Computed values

Gd3NCl6 (C2/m) by r2SCAN+rVV10 -> heat of formation -2.52 eV atom⁻¹
GaHCl2 (C2/c) by r2SCAN+D4 -> heat of formation -0.91 eV atom⁻¹